DFT results

formula, symmetry, case, functional, remark, result
"hydroxylated monoclinic HfO2(-111), with 2.3 terminal OH and 2.3 bridging OH per nm²", -, "reaction OH* + MeSO3H → O3SMe* + H2O (surface group's replacement), 1.31 nm² cell", HSE06-D3(BJ)//r2SCAN+rVV10, not checked against measurements; no saddle was found; the barrier from the intact adsorbed state is unknown, "max(Ej − Ei) over all states i and later states j of the reaction path, including the desorbed state 1.22 eV"
"hydroxylated α-Al2O3(0001), with 15.3 bridging OH per nm²", -, "Hf atom (in C6H17HfN2O; bonded to O and 2 N, and to 3 O of the surface) of the adsorbed product of the step O-Hf(NEtMe)3* + H2O → O-Hf(NEtMe)2(OH)* + HNEtMe (earlier: Hf(NEtMe)4 binds at O-H and loses NEtMe as HNEtMe), coverage 0.73 per nm²", r2SCAN ΔSCF on r2SCAN+rVV10 geometries, not checked against measurements; the product may have lower forms; less sure for a transition metal in a compound, ΔBE(Hf 4f7/2) vs. Hf bonded to 4 N in Hf(NEtMe)4(g) -0.62 eV; initial-state part of the Hf 4f7/2 shift (relative to Hf bonded to 4 N in gaseous Hf(NEtMe)4) -0.17 eV; final-state (screening) part of the Hf 4f7/2 shift (relative to Hf bonded to 4 N in gaseous Hf(NEtMe)4) -0.45 eV
"H/Si(100)-(2×1) (1 H per dimer atom, then H → F at 6.8 nm⁻²)", -, "recoil ejection of SiF from the surface, 8.461 eV center-of-mass recoil of SiF along the outward normal, with its Si atom 1.51 Å below the highest atom and 3 Si-Si bonds to the substrate, cell area 1.18 nm², T = 0 K, one trajectory", r2SCAN molecular dynamics, -, change in SiF height from 0 to 103.52 fs 3.55 Å; change in SiF height from 0 to 129.67 fs 4.06 Å
native copper oxide modeled as Cu₂O(100) with 5.6 bridging OH nm⁻², -, "tetrakis(dimethylamido)hafnium adsorbed on a full inhibitor layer of butylphosphonic acid (bound by BuPO3H2 + OH* → PC4H10O3* + H2O; 5.6 per nm²), less one molecule per cell,, in-plane cell area 1.43 nm², pressure of the gas 10 Pa", transition-state theory on HSE06-D3(BJ)//r2SCAN+rVV10, not checked against measurements; the reference layer relaxed to a lower form; with estimated vibrations, "log10(equilibrium coverage) of the molecularly adsorbed species at 250 °C, as a fraction of sites and with reactions neglected -9.1"
nonpolar orthorhombic Pbcn HfO₂ co-doped with 3.12% Y on the cation sublattice and 1.56% F on the anion sublattice, -, "stress-free, Hf₃₁YO₆₃F SQS supercell, one configuration", LDA, not checked against measurements, shortest axis of the pseudocubic unit cell 4.899 Å; middle pseudocubic lattice parameter 5.154 Å; largest pseudocubic lattice parameter 5.638 Å
wurtzite Al₀.₆₇Sc₀.₃₃N doped with 16.7% Y on the cation sites, -, "(0001)-oriented film at -1% biaxial strain, single Al₂₄Sc₁₆Y₈N₄₈ special quasirandom structure", PBEsol, the same calculation in r2SCAN+rVV10 missed its lab check, "high-frequency dielectric constant perpendicular to the c axis 5.89; extraordinary component of the high-frequency dielectric tensor, E ∥ c 6.14"
Ti + I system (two neutral atoms in free space), -, "lowest-lying state found, unrestricted orbitals", scalar-relativistic r2SCAN, -, ⟨S²⟩ at 0.25 Å 1.00; ⟨S²⟩ at 0.3 Å 1.76; ⟨S²⟩ at 0.35 Å 0.97; ⟨S²⟩ at 0.4 Å 0.75; ⟨S²⟩ at 0.45 Å 0.76; ⟨S²⟩ at 0.5 Å 0.76
low-cristobalite SiO₂ (101) facet terminated by single silanols at 4.9/nm², -, "Br atom (in Br2HHfS; bonded to Hf; one of 2 alike) of the adsorbed product of the step O-HfBr3* + H2S → O-HfBr2(SH)* + HBr (earlier: HfBr4 binds at O-H and loses Br as HBr), θ = 0.61 nm⁻²", HSE06 ΔSCF on r2SCAN+rVV10 geometries, "its lab check passed, but had no case like this; the product may have lower forms", "Br 3d5/2 core-level binding energy (CLBE, from the surface's pre-adsorption vacuum level, aligned to one measured peak) 74.85 eV"
bare RuAl(110) surface, -, "O atom (in CHO2; bonded to H and C) of reacted HCOOH (split into CHO2 (on Al and Ru) and H (on Ru)), θ = 1.00 nm⁻²", PBEsol ΔSCF on r2SCAN+rVV10 geometries, "its lab check passed, but had no case like this; other products may be lower", BE(O 1s) relative to the Fermi edge with single-line experimental calibration 532.80 eV
PdGe, Pnma, "slip by [010] on (001), between atomic planes 0.98 Å apart, axes b < a < c", r2SCAN, -, slip vector magnitude 3.563 Å
β-gallia, C2/m, "C substituting for Ga (C_Ga), tetrahedral Ga site, charge +1, C relaxed off the site, no free-carrier scattering, 1e20 defects/cm³, axes b < c < a", r2SCAN + T-matrix and Boltzmann transport, this method missed its lab check on dopants that give free carriers; the defect's scattering is probably a little low, "lattice contribution to the thermal conductivity parallel to a at 300 K 11.8 W m-1 K-1; phonon thermal conductivity in the b direction at 300 K 18.3 W m-1 K-1; κph (⊥ ab, T = 300 K) 15.3 W m-1 K-1"
Co + W system (two neutral atoms in free space), -, "lowest state found, head-on (180° c.m. scattering), c.m. energies", scalar-relativistic CCSD(T), "not checked against measurements; lacks spin-orbit coupling, which matters here", r_min(E = 1 eV) 1.661 Å; r_min(E = 3 eV) 1.582 Å; r_min(E = 10 eV) 1.435 Å; r_min(E = 30 eV) 1.261 Å; r_min(E = 100 eV) 1.046 Å
amorphous 5:1:3 indium-gallium-zinc oxide, -, "O atom (bonded to 2 In and 2 Zn; 3.69 Å from the defect) at an O vacancy (charge +2; the missing O was bonded to 2 In and 1 Zn; nearest metals Zn at 2.0 Å, In at 2.4 Å, In at 2.5 Å, In at 3.4 Å and In at 3.5 Å)", r2SCAN, "not checked against measurements; a learned potential made the glass; without the cell's charged background, about 0.2 eV higher per unit of positive charge; with the core hole its sign may differ", "initial-state O 1s binding energy relative to the average for oxygen in the defect-free film 0.46 eV; O 1s BE shift (initial state only, same atom, defective minus pristine) 0.04 eV"
the reaction SiClI2* → SiClI* + I* on Si-terminated TaSi2(10-12), -, -, r2SCAN+rVV10//rev-vdW-DF2, not checked against measurements; the surface itself rearranges, energy of reaction with all species adsorbed separately -0.51 eV
Pu2C3-type diyttrium tricarbide, -, structure optimized with r2SCAN, HSE06 + Boltzmann transport with a constant mean free path, the same calculation in r2SCAN missed its lab check, effective carrier density derived from the magnitude of the averaged Hall coefficient at 295 K 0.256 ×10²² cm⁻³; μH(295 K) per nm of mean free path 3.30 cm2/V·s
CsCl-type nickel beryllide, -, structure optimized with r2SCAN, HSE06, the lattice has imaginary phonons at 295 K in one or more functionals, average carrier speed at the Fermi level 9.13 ×10⁵ m/s